Calculated properties

BiGaPt2Zr2 (space group I-42d), substitutional Tl impurity at the Ga site, 1 in 4; DFT (r2SCAN); substitutional energy: 1.0 eV
Mg5CaAs4 (space group P-3m1), substitutional Al impurity at the Mg site (site 1 of 3), 1 in 35; DFT (r2SCAN); substitutional energy: 2.1 eV
BaSrPtO3 (space group C2/m), P substituting for O (site 2 of 3), 1 in 18; hybrid DFT (HSE06) (remark: doubtful: the cell isn't fully relaxed); substitutional energy: 4.7 eV
SnRh6Sb (space group Fm-3m), substitutional As impurity at the Sn site, 1 in 4; r2SCAN+SOC (remark: doubtful: it includes the strain energy of another functional's geometry); substitutional energy: 0.3 eV
NbB2 (space group P-3m1), Bi substituting for Nb, 1 in 18; PET-OMat-S (machine-learned potential); substitutional energy: 8.1 eV
AlYO3 (space group Pnma), substitutional Pb impurity at the Y site, 1 in 8; hybrid DFT (HSE06) (remark: doubtful: it includes the strain energy of another functional's geometry); substitutional energy: 8.4 eV
CsSrF3 (space group Pm-3m), Cl substituting for F, 1 in 21; DFT-PBEsol; substitutional energy: 1.9 eV
LiH2SeI (space group Pmma), Sb substituting for Se, 1 in 8; vdW-DF2 (remark: doubtful: it includes the strain energy of another functional's geometry); substitutional energy: 1.6 eV
beta1-Ni3Si, substitutional Zn impurity at the Ni site, 1 in 24; DFT (r2SCAN); substitutional energy: 0.4 eV
TaCoCuAl (space group F-43m), Ir substituting for Co, 1 in 8; hybrid DFT (HSE06); substitutional energy: -1.8 eV
Na3NbS2Se2 (space group Fmm2), Bi substituting for Se, 1 in 8; hybrid DFT (HSE06) (remark: doubtful: it includes the strain energy of another functional's geometry); substitutional energy: 3.2 eV
CsCl-type CsAu (space group Pm-3m), Zn substituting for Au, 1 in 16; PET-MAD-S 1.6 (machine-learned potential); substitutional energy: 1.1 eV
PtZrSi (space group P63mc), substitutional Cu impurity at the Pt site, 1 in 12; r2SCAN+rVV10; substitutional energy: 1.8 eV
Ir3Mo (space group P63/mmc), substitutional Cr impurity at the Mo site, 1 in 6; DFT-PBEsol; substitutional energy: 0.6 eV
Hf3Si2 (space group P4/mbm), substitutional Ge impurity at the Si site, 1 in 12; DFT-PBEsol; substitutional energy: 0.3 eV
Ca5AuSi2 (space group Fmmm), Hf substituting for Ca (site 2 of 3), 1 in 20; MS-B86bl (remark: doubtful: it includes the strain energy of another functional's geometry); substitutional energy: 0.9 eV
ordered GaAs0.75Sb0.25 (space group Cm), substitutional Bi impurity at the Sb site (site 2 of 2), 1 in 6; DFT (r2SCAN); substitutional energy: 0.6 eV
IrB3 (space group P63/mmc), substitutional Al impurity at the B site (6-fold site), 1 in 54; r2SCAN+D3(BJ); substitutional energy: 2.1 eV
Zr2Hf6CN7 (space group Pmmm), substitutional O impurity at the N site (site 5 of 5), 1 in 14; SevenNet-l3i5 (machine-learned potential); substitutional energy: -1.1 eV
GaZn2Ir4Mg (space group P4/mmm), substitutional Si impurity at the Ga site, 1 in 4; hybrid DFT (HSE06) (remark: doubtful: it includes the strain energy of another functional's geometry); substitutional energy: -1.2 eV
PtNi3O6 (space group R3), Co substituting for Ni (site 3 of 3), 1 in 12; DFT (r2SCAN); substitutional energy: -0.1 eV
Sc5SeS5 (space group P-1), substitutional Hf impurity at the Sc site (site 2 of 3), 1 in 15; BEEF-vdW (remark: doubtful: it includes the strain energy of another functional's geometry); substitutional energy: 1.4 eV
β-ZnP2 (space group P21/c), Al substituting for Zn (site 1 of 2), 1 in 8; optB86b-vdW (remark: doubtful: it includes the strain energy of another functional's geometry); substitutional energy: 0.2 eV
Al3TiSc12 (space group P4/mmm), substitutional La impurity at the Sc site (site 1 of 5), 1 in 24; PET-OMAD-S (machine-learned potential); substitutional energy: 0.4 eV